r2SCAN+U gives CdNi₂F₉ (P1, triclinic) a magnetic moment per atom of 0.08 μB/atom.
r2SCAN predicts that PrAcN₂ (Pna2₁, orthorhombic) (remark: 4f moments left out) has a magnetic moment per atom of 0.00 μB/atom.
r2SCAN+D4 gives SbAsCl2F6 (Pmmn) a magnetic moment per atom of 0.00 μB/atom.
r2SCAN+rVV10 predicts that PtRhTe₂ (R3m, rhombohedral) has a magnetic moment per atom of 0.00 μB/atom.
PBEsol predicts that Tl₂Hg₃S₄ (C2/c, monoclinic) has a magnetic moment per atom of 0.00 μB/atom.
r2SCAN predicts that RbPtCrF₆ (F-43m, cubic) has a magnetic moment per atom of 0.56 μB/atom.
r2SCAN predicts that Hf₄Ta₃N₈ (R-3m, rhombohedral) has a magnetic moment per atom of 0.00 μB/atom.
r2SCAN+rVV10 predicts that Ca₂N (R-3m, rhombohedral) has a magnetic moment per atom of 0.00 μB/atom.
HSE06+D3 gives FrBHBr₃ (Pnma, orthorhombic) a magnetic moment per atom of 0.00 μB/atom.
PBEsol gives Ag₃Au₅Se₄ (P1, triclinic) a magnetic moment per atom of 0.00 μB/atom.
PBE gives Sc₂Be₁₇ (R-3m, rhombohedral) a magnetic moment per atom of 0.00 μB/atom.
HSE06 predicts that KMn4O8 (C2/m) has a magnetic moment per atom of 0.38 μB/atom.
r2SCAN gives HfNiAu (I4mm, tetragonal) a magnetic moment per atom of 0.00 μB/atom.
PBE gives GdRhBi (Pnma, orthorhombic) a magnetic moment per atom of 0.00 μB/atom.
r2SCAN predicts that La₂AlNbO₆ (P-1, triclinic) has a magnetic moment per atom of 0.00 μB/atom.
PBE predicts that LiAlS₂ (P4₁2₁2, tetragonal) has a magnetic moment per atom of 0.00 μB/atom.